Calculated properties

With PET-OMat-S (machine-learned potential), we obtain for a Cu substitutional on Co in hexagonal Fe2Co [No. 187] (site fraction 1/18) (remark: doubtful: it relaxed to a cell whose proportions differ from the given one's by over 8%) a substitutional energy of 0.49 eV.